Calculated properties

When C14H9MnO7 in P-1 is calculated with r2SCAN+rVV10, the average Mn Bader charge is 1.17 e, the average H Bader charge is 0.08 e, the average C Bader charge is 0.47 e and the average O Bader charge is -1.20 e.
When KNa2SbI6 in R3 is calculated with r2SCAN+rVV10, the average K Bader charge is 0.83 e, the average Na Bader charge is 0.86 e, the average Sb Bader charge is 1.10 e and the average I Bader charge is -0.61 e.
When Mg3AsN in R-3c is calculated with r²SCAN, the average Mg Bader charge is 1.67 e, the average As Bader charge is -2.46 e and the average N Bader charge is -2.54 e.
We ran r²SCAN on BS2SeY4 in I-4m2 and found that its average Y Bader charge is 1.76 e, its average B Bader charge is -2.27 e, its average Se Bader charge is -1.57 e and its average S Bader charge is -1.59 e.
When Ca2Ir3NiSn4 in P-4m2 is calculated with r²SCAN, the average Ca Bader charge is 1.46 e, the average Ni Bader charge is -0.26 e, the average Ir Bader charge is -1.45 e and the average Sn Bader charge is 0.42 e.
We ran r2SCAN+rVV10 on AtSb5Sr8 in I-4 and found that its average Sr Bader charge is 1.38 e, its average Sb Bader charge is -2.03 e and its average At Bader charge is -0.90 e.
We ran r2SCAN+U on F6In2Mn in P-1 and found that its average Mn Bader charge is 1.67 e, its average In Bader charge is 1.56 e and its average F Bader charge is -0.80 e.
When S2Sc4Se3 in C2/m is calculated with r²SCAN, the average Sc Bader charge is 1.72 e, the average Se Bader charge is -1.40 e and the average S Bader charge is -1.34 e.
We ran r²SCAN on AuGe3La in I4mm and found that its average La Bader charge is 1.61 e, its average Au Bader charge is -0.93 e and its average Ge Bader charge is -0.23 e.
We ran r2SCAN+U on AgF6FeNi in P-31c and found that its average Ag Bader charge is 0.86 e, its average Ni Bader charge is 1.49 e, its average Fe Bader charge is 2.12 e and its average F Bader charge is -0.74 e.
We ran r²SCAN on Ba2PtSn3 in Pmm2 and found that its average Ba Bader charge is 1.31 e, its average Pt Bader charge is -1.32 e and its average Sn Bader charge is -0.43 e.
We ran r²SCAN on RuSn4Sr in I4/mcm and found that its average Sr Bader charge is 1.38 e, its average Ru Bader charge is -0.86 e and its average Sn Bader charge is -0.13 e.